## F/a-Al₂O₃ at 7.2 F atoms nm⁻², surface Al atom (bonded to 4 O and F, and to O of the adsorbate; 1.8 Å below the adsorbate-free surface's top heavy atom) beside intact adsorbed H2O2, at a coverage of 0.90/nm²
PBEsol ΔSCF on r2SCAN+rVV10 geometries results
remark: its lab check passed, but had no case like this; one small patch, and a learned potential made the glass; the surface is metastable, as it has a lower form; a bond of the surface opens
core-level Al 2p3/2 binding-energy shift (relative to the substrate's own line): 0.64 eV